DFT results

## SmRh₂Ge₂ (I4/mmm, tetragonal), (100) facet, 8.2 Å film
PBEsol results
average distance from each atom to its closest neighbor: 2.550 Å
slab thickness between the outermost nuclei: 6.418 Å
shortest interatomic distance d_min: 2.395 Å

## RhPtNi₂ (I4̄m2, tetragonal), (100) facet, 3.6 Å film
r²SCAN results
average distance from each atom to its closest neighbor: 2.443 Å
slab thickness between the outermost nuclei: 1.964 Å
shortest interatomic distance d_min: 2.406 Å

## SrMg2Rh2 (P4/mbm), (100) surface, 7.8 Å film
r²SCAN results
average distance from each atom to its closest neighbor: 2.618 Å
slab thickness between the outermost nuclei: 5.958 Å
shortest interatomic distance d_min: 2.565 Å

## Ca3Mg4La (P4/mmm), (110) surface, 13.8 Å film
r²SCAN results
average distance from each atom to its closest neighbor: 3.367 Å
slab thickness between the outermost nuclei: 11.29 Å
shortest interatomic distance d_min: 3.303 Å

## In₄GaNAs₄ (I4̄, tetragonal), (100) facet, 18.2 Å film
r²SCAN results
average distance from each atom to its closest neighbor: 2.341 Å
slab thickness between the outermost nuclei: 17.20 Å
shortest interatomic distance d_min: 2.173 Å

## Ru2RhCoAl4 (R3m), (11-20) surface, 8.3 Å film
PBEsol results
average distance from each atom to its closest neighbor: 2.503 Å
slab thickness between the outermost nuclei: 6.293 Å
shortest interatomic distance d_min: 2.451 Å

## ordered MgPbSe₁.₅Te₀.₅ (P1, triclinic), (010) facet, 8.3 Å film
HSE06 results
average distance from each atom to its closest neighbor: 2.663 Å
slab thickness between the outermost nuclei: 7.032 Å
shortest interatomic distance d_min: 2.470 Å

## CeScSi (I4/mmm, tetragonal), (001) facet, 7.8 Å film
PBEsol results
average distance from each atom to its closest neighbor: 2.915 Å
slab thickness between the outermost nuclei: 5.468 Å
shortest interatomic distance d_min: 2.844 Å

## RbNaMgO₂ (C2/c, monoclinic), (001) facet, 6.9 Å film
HSE06 results
average distance from each atom to its closest neighbor: 2.152 Å
slab thickness between the outermost nuclei: 5.686 Å
shortest interatomic distance d_min: 1.851 Å

## HfTaC₂ (P4/nmm, tetragonal), (100) facet, 8.0 Å film
PBEsol results
average distance from each atom to its closest neighbor: 2.165 Å
slab thickness between the outermost nuclei: 6.454 Å
shortest interatomic distance d_min: 2.098 Å

## Ti₂WRu (P4/mmm, tetragonal), (110) facet, 6.5 Å film
r²SCAN results
average distance from each atom to its closest neighbor: 2.639 Å
slab thickness between the outermost nuclei: 4.358 Å
shortest interatomic distance d_min: 2.583 Å

## Mn₂FeGa (Fm3̄m, cubic), (110) facet, 4.1 Å film
PBEsol results
average distance from each atom to its closest neighbor: 2.442 Å
slab thickness between the outermost nuclei: 2.223 Å
shortest interatomic distance d_min: 2.414 Å